* gaseous ZnH(NHtBu), name: (tert-butylamido)hydridozinc: r²SCAN-D4//ωB97X-D3(BJ) (remark: not checked against measurements; the ion is at best metastable) EA_adiab -0.18 eV, vertical photodetachment energy of the anion 0.65 eV
* gaseous ZnEt(NEt2), name: (diethylamido)(ethyl)zinc: ωB97M-V//ωB97X-D3(BJ) (remark: not checked against measurements; the ion is at best metastable) EA_adiab -0.41 eV, vertical photodetachment energy of the anion 0.63 eV